DFT results

## rubidium lithium zinc fluoride Rb3LiZn2F9 in P-3m1
DFT-r2SCAN results
Rb 4p PDOS per atom integrated over occupied states: 6.0
barycentre of the filled part of the Rb 4p band referenced to the Fermi energy: -6.85 eV
Zn 3d PDOS per atom integrated over occupied states: 9.8
barycentre of the filled part of the Zn 3d band referenced to the Fermi energy: -4.01 eV
F 2p PDOS per atom integrated over occupied states: 5.7
barycentre of the filled part of the F 2p band referenced to the Fermi energy: -1.73 eV

## Nb2Ni2Pd intermetallic in P4/mbm
DFT-r2SCAN results
Nb 4d PDOS per atom integrated over occupied states: 4.3
barycentre of the filled part of the Nb 4d band referenced to the Fermi energy: -2.83 eV
Ni 3d PDOS per atom integrated over occupied states: 8.7
barycentre of the filled part of the Ni 3d band referenced to the Fermi energy: -2.79 eV
Pd 4d PDOS per atom integrated over occupied states: 9.2
barycentre of the filled part of the Pd 4d band referenced to the Fermi energy: -3.67 eV

## YCo3Sn2 intermetallic in P6/mmm
DFT-r2SCAN results
Y 4d PDOS per atom integrated over occupied states: 2.2
barycentre of the filled part of the Y 4d band referenced to the Fermi energy: -2.13 eV
Co 3d PDOS per atom integrated over occupied states: 7.9
barycentre of the filled part of the Co 3d band referenced to the Fermi energy: -2.05 eV
Sn 5s PDOS per atom integrated over occupied states: 1.3
barycentre of the filled part of the Sn 5s band referenced to the Fermi energy: -8.42 eV

## La3Ni2RhSn3 in P-62m
DFT-r2SCAN results
Rh 4d PDOS per atom integrated over occupied states: 8.4
barycentre of the filled part of the Rh 4d band referenced to the Fermi energy: -2.31 eV
Sn 5s PDOS per atom integrated over occupied states: 1.3
barycentre of the filled part of the Sn 5s band referenced to the Fermi energy: -7.47 eV
Sn 5p PDOS per atom integrated over occupied states: 2.8
barycentre of the filled part of the Sn 5p band referenced to the Fermi energy: -2.48 eV

## BaCeAuTeSe2 in Cmcm
r2SCAN+rVV10 results
Ba 5p PDOS per atom integrated over occupied states: 6.0
Ba 5p-band center vs. VBM (occupied states): -13.86 eV
Ce 5d PDOS per atom integrated over occupied states: 1.9
Ce 4f PDOS per atom integrated over occupied states: 1.3
Ce 4f-band center vs. VBM (occupied states): -0.20 eV
Au 5d PDOS per atom integrated over occupied states: 9.7

## AgC4NH3I in P-1
r2SCAN+rVV10 results
H 1s PDOS per atom integrated over occupied states: 0.6
H 1s-band center vs. VBM (occupied states): -6.51 eV
I 5p PDOS per atom integrated over occupied states: 5.5
I 5p-band center vs. VBM (occupied states): -1.78 eV

## ScHf2Sn2 in P4/mbm
DFT-r2SCAN results
Sn 5p PDOS per atom integrated over occupied states: 3.0
barycentre of the filled part of the Sn 5p band referenced to the Fermi energy: -2.97 eV

## CaAgSn in Imm2
DFT-r2SCAN results
Ag 4d PDOS per atom integrated over occupied states: 9.8
barycentre of the filled part of the Ag 4d band referenced to the Fermi energy: -4.86 eV
Sn 5s PDOS per atom integrated over occupied states: 1.6
barycentre of the filled part of the Sn 5s band referenced to the Fermi energy: -7.25 eV
Sn 5p PDOS per atom integrated over occupied states: 3.7
barycentre of the filled part of the Sn 5p band referenced to the Fermi energy: -1.92 eV

## La6Ag5Au intermetallic in Cmmm
DFT-r2SCAN results
Au 5d PDOS per atom integrated over occupied states: 9.5
barycentre of the filled part of the Au 5d band referenced to the Fermi energy: -4.87 eV

## Y3Pt2Ga7 intermetallic in Cmmm
DFT-r2SCAN results
Y 4d PDOS per atom integrated over occupied states: 2.1
barycentre of the filled part of the Y 4d band referenced to the Fermi energy: -2.53 eV
Pt 5d PDOS per atom integrated over occupied states: 8.9
barycentre of the filled part of the Pt 5d band referenced to the Fermi energy: -4.04 eV
Ga 4s PDOS per atom integrated over occupied states: 1.1
barycentre of the filled part of the Ga 4s band referenced to the Fermi energy: -6.72 eV

## Sb2O5 in Cmmm
DFT-r2SCAN results
Sb 5s PDOS per atom integrated over occupied states: 0.6
Sb 5s-band center vs. VBM (occupied states): -9.20 eV
Sb 5p PDOS per atom integrated over occupied states: 1.1
Sb 5p-band center vs. VBM (occupied states): -5.53 eV
O 2p PDOS per atom integrated over occupied states: 5.1
O 2p-band center vs. VBM (occupied states): -2.83 eV

## VRh6Zn5 in Cmmm
DFT-r2SCAN results
V 3d PDOS per atom integrated over occupied states: 3.7
barycentre of the filled part of the V 3d band referenced to the Fermi energy: -2.82 eV
Rh 4d PDOS per atom integrated over occupied states: 8.6
barycentre of the filled part of the Rh 4d band referenced to the Fermi energy: -2.43 eV
Zn 3d PDOS per atom integrated over occupied states: 10
barycentre of the filled part of the Zn 3d band referenced to the Fermi energy: -6.93 eV